DFT results

When a free-standing (010) slab of antipolar orthorhombic (Pbca) ZrO2 with 6 cation layers (Miller indices referred to a 10.1 × 5.3 × 5.1 Å cell, under +3% biaxial strain, clean surfaces) is calculated with r2SCAN on r2SCAN+rVV10 geometries (remark: not checked against measurements), the energy of the equally strained parent crystal relative to the unstrained bulk monoclinic (P21/c) phase is 102.6 meV per cation.
When an isolated HfO2(111) slab of 5 cation planes constructed from the rhombohedral R3 phase (indexed on a 5.1 × 5.1 × 5.1 Å cell, at +1.5% biaxial strain, bare, faces named by its polarization as cut) is calculated with r2SCAN on r2SCAN+rVV10 geometries (remark: not checked against measurements), the energy of the equally strained parent crystal relative to the unstrained bulk monoclinic (P21/c) phase is 215.0 meV per cation.